Simulation summary

Compound, Symmetry, Functional, Mean distance from the Ni site to its 12 nearest neighbours [Å]
Ca2CoNi3, C2/m, PBEsol, 2.712
Ni7Ag4, C2/m, r²SCAN, 2.608
Ni3Ag2In, C2, PBEsol, 2.699